{"compound": "Al3OF7", "space_group": "R3, #146", "method": "r²SCAN", "D_calc [g/cm^3]": 3.42, "cohesive energy E_c [eV atom⁻¹]": 5.43}
{"compound": "Ag2PdMo", "space_group": "P21/m, #11", "method": "r²SCAN", "D_calc [g/cm^3]": 10.63, "energy relative to the most stable decomposition products [meV atom⁻¹]": 51, "cohesive energy E_c [eV atom⁻¹]": 3.88, "density of states at the Fermi level [per eV per atom]": 0.43}
{"compound": "IrHfPtO6", "space_group": "Pmn21, #31", "method": "r²SCAN", "D_calc [g/cm^3]": 10.52, "energy relative to the most stable decomposition products [meV atom⁻¹]": 41, "cohesive energy E_c [eV atom⁻¹]": 5.77, "density of states at the Fermi level [per eV per atom]": 0.16}
{"compound": "Nb2CeSb4", "space_group": "Pbcm, #57", "method": "r²SCAN+rVV10", "D_calc [g/cm^3]": 7.67, "energy relative to the most stable decomposition products [meV atom⁻¹]": 127, "cohesive energy E_c [eV atom⁻¹]": 4.67, "density of states at the Fermi level [per eV per atom]": 0.47}
{"compound": "ThGaSi", "space_group": "P6/mmm", "method": "r²SCAN", "D_calc [g/cm^3]": 8.52, "energy relative to the most stable decomposition products [meV atom⁻¹]": -10, "cohesive energy E_c [eV atom⁻¹]": 5.18, "density of states at the Fermi level [per eV per atom]": 0.43}
{"compound": "SmLaSiO5", "space_group": "C2/c, #15", "method": "r²SCAN", "D_calc [g/cm^3]": 5.60, "energy relative to the most stable decomposition products [meV atom⁻¹]": 11, "expt.": "SmLaSiO5 (P21/c): density = 6.1 g/cm³ (solid solution)"}
{"compound": "CoNbAs2", "space_group": "Pnma, #62", "method": "r²SCAN+rVV10", "D_calc [g/cm^3]": 7.81, "cohesive energy E_c [eV atom⁻¹]": 4.76, "density of states at the Fermi level [per eV per atom]": 0.605}
{"compound": "Mo2SrO4", "space_group": "P4/mbm, #127", "method": "r²SCAN", "D_calc [g/cm^3]": 6.60, "energy relative to the most stable decomposition products [meV atom⁻¹]": 63, "cohesive energy E_c [eV atom⁻¹]": 5.80, "density of states at the Fermi level [per eV per atom]": 0.28}
{"compound": "MoVC", "space_group": "P31m, #157", "method": "r²SCAN", "D_calc [g/cm^3]": 7.58, "energy relative to the most stable decomposition products [meV atom⁻¹]": 50, "cohesive energy E_c [eV atom⁻¹]": 6.35, "density of states at the Fermi level [per eV per atom]": 0.59}
{"compound": "PdCoCrSrP3", "space_group": "Pnma, #62", "method": "r²SCAN", "D_calc [g/cm^3]": 5.86, "energy relative to the most stable decomposition products [meV atom⁻¹]": 123, "cohesive energy E_c [eV atom⁻¹]": 4.14, "density of states at the Fermi level [per eV per atom]": 0.40}
{"compound": "Sn2O", "space_group": "P4/nmm, #129", "method": "r²SCAN+rVV10", "D_calc [g/cm^3]": 6.54, "energy relative to the most stable decomposition products [meV atom⁻¹]": 101, "cohesive energy E_c [eV atom⁻¹]": 4.14, "density of states at the Fermi level [per eV per atom]": 0.16}
{"compound": "La3Si3Sb", "space_group": "P4/mmm", "method": "r²SCAN", "D_calc [g/cm^3]": 4.98, "energy relative to the most stable decomposition products [meV atom⁻¹]": 255, "cohesive energy E_c [eV atom⁻¹]": 4.78, "density of states at the Fermi level [per eV per atom]": 0.50}
{"compound": "Nb2Ta", "space_group": "I4/mmm, #139", "method": "r²SCAN", "D_calc [g/cm^3]": 11.27, "energy relative to the most stable decomposition products [meV atom⁻¹]": 4, "cohesive energy E_c [eV atom⁻¹]": 6.94, "density of states at the Fermi level [per eV per atom]": 1.31}
{"compound": "ScInN2", "space_group": "P3", "method": "r²SCAN", "D_calc [g/cm^3]": 5.65, "energy relative to the most stable decomposition products [meV atom⁻¹]": 146, "cohesive energy E_c [eV atom⁻¹]": 4.99, "density of states at the Fermi level [per eV per atom]": 0.05}
{"compound": "ZrCu3O5", "space_group": "P-1, #2", "method": "r²SCAN", "D_calc [g/cm^3]": 6.13, "energy relative to the most stable decomposition products [meV atom⁻¹]": 82, "cohesive energy E_c [eV atom⁻¹]": 5.19}
{"compound": "Be2Co2Sm", "space_group": "I4/mmm, #139", "method": "r²SCAN", "D_calc [g/cm^3]": 6.97, "density of states at the Fermi level [per eV per atom]": 0.24}
{"compound": "RuNb2O6", "space_group": "Pbcn", "method": "r²SCAN", "D_calc [g/cm^3]": 6.31, "energy relative to the most stable decomposition products [meV atom⁻¹]": 31, "cohesive energy E_c [eV atom⁻¹]": 6.44}
{"compound": "ScSi3N5", "space_group": "Pna21, #33", "method": "r²SCAN", "D_calc [g/cm^3]": 3.32, "energy relative to the most stable decomposition products [meV atom⁻¹]": 163, "cohesive energy E_c [eV atom⁻¹]": 5.98}
{"compound": "InCu3O3", "space_group": "C2/c, #15", "method": "r²SCAN", "D_calc [g/cm^3]": 6.48, "energy relative to the most stable decomposition products [meV atom⁻¹]": 61, "cohesive energy E_c [eV atom⁻¹]": 4.16, "density of states at the Fermi level [per eV per atom]": 0.03}
{"compound": "In2SiO5", "space_group": "P21/c", "method": "r²SCAN", "D_calc [g/cm^3]": 5.70, "energy relative to the most stable decomposition products [meV atom⁻¹]": 37, "cohesive energy E_c [eV atom⁻¹]": 5.23}
{"compound": "RhOCl", "space_group": "F-43m, #216", "method": "r²SCAN", "D_calc [g/cm^3]": 4.97, "cohesive energy E_c [eV atom⁻¹]": 3.98}
{"compound": "Mo6SrSe6", "space_group": "P-1, #2", "method": "r²SCAN+rVV10", "D_calc [g/cm^3]": 6.45, "energy relative to the most stable decomposition products [meV atom⁻¹]": -2, "cohesive energy E_c [eV atom⁻¹]": 4.97}
{"compound": "LaGa3O6", "space_group": "C2/c", "method": "r²SCAN+rVV10", "D_calc [g/cm^3]": 6.05, "cohesive energy E_c [eV atom⁻¹]": 5.61}
{"compound": "Hf3FeCo2N", "space_group": "P4mm", "method": "r²SCAN", "D_calc [g/cm^3]": 12.02, "energy relative to the most stable decomposition products [meV atom⁻¹]": 159, "cohesive energy E_c [eV atom⁻¹]": 6.07, "density of states at the Fermi level [per eV per atom]": 0.48}
{"compound": "ScFe2CaN3", "space_group": "Cm, #8", "method": "r²SCAN", "D_calc [g/cm^3]": 4.52, "energy relative to the most stable decomposition products [meV atom⁻¹]": 178, "cohesive energy E_c [eV atom⁻¹]": 5.10}
{"compound": "RuZrP2", "space_group": "Pmn21, #31", "method": "r²SCAN+rVV10", "D_calc [g/cm^3]": 6.54, "energy relative to the most stable decomposition products [meV atom⁻¹]": 192, "cohesive energy E_c [eV atom⁻¹]": 5.87, "density of states at the Fermi level [per eV per atom]": 0.18}
{"compound": "Co2Y2Se5", "space_group": "P-4m2, #115", "method": "r²SCAN+rVV10", "D_calc [g/cm^3]": 5.47, "energy relative to the most stable decomposition products [meV atom⁻¹]": 44, "cohesive energy E_c [eV atom⁻¹]": 4.88}
{"compound": "Al4IrRe", "space_group": "F222, #22", "method": "r²SCAN", "D_calc [g/cm^3]": 9.57, "energy relative to the most stable decomposition products [meV atom⁻¹]": -39, "cohesive energy E_c [eV atom⁻¹]": 5.50}
{"compound": "InFe2Th2", "space_group": "Immm, #71", "method": "r²SCAN", "D_calc [g/cm^3]": 10.13, "cohesive energy E_c [eV atom⁻¹]": 4.77, "density of states at the Fermi level [per eV per atom]": 0.812}
{"compound": "OsSe6", "space_group": "P21, #4", "method": "r²SCAN+rVV10", "D_calc [g/cm^3]": 6.40, "energy relative to the most stable decomposition products [meV atom⁻¹]": 62, "cohesive energy E_c [eV atom⁻¹]": 3.61, "density of states at the Fermi level [per eV per atom]": 0.21}
{"compound": "BiCdNa", "space_group": "F-43m, #216", "method": "vdW-DF-cx", "D_calc [g/cm^3]": 6.41, "energy relative to the most stable decomposition products [meV atom⁻¹]": 63, "density of states at the Fermi level [per eV per atom]": 0.02}
{"compound": "Mn6P2Te3", "space_group": "Cmme, #67", "method": "r²SCAN+rVV10", "D_calc [g/cm^3]": 5.06, "cohesive energy E_c [eV atom⁻¹]": 3.74}